optB88-vdW//rev-vdW-DF2 predicts that the reaction HfNBr* → HfBr* + N* on Hf/N-terminated HfN(100) (remark: the same calculation in rev-vdW-DF2 missed its lab check) has an activation barrier relative to the adsorbed reactant of 3.29 eV.

HSE06 ΔSCF on r2SCAN geometries predicts that an O atom (neighbours Ga at 1.85 Å (which has 4 O), Zn at 1.95 Å (4 O), In at 2.23 Å (5 O); 2.53 Å from the defect) at interstitial H (charge -1; as H on metal; nearest metals In at 1.8 Å, Zn at 2.1 Å, Ga at 2.7 Å, Zn at 3.1 Å and Ga at 3.5 Å) in a-InGaZnO (In:Ga:Zn = 3:2:1) (remark: not checked against measurements; a learned potential made the glass; usually not the lowest form at this charge; without the cell's charged background, about 0.2 eV higher per unit of positive charge) has an O 1s BE shift vs. mean O BE of the defect-free film of -0.42 eV.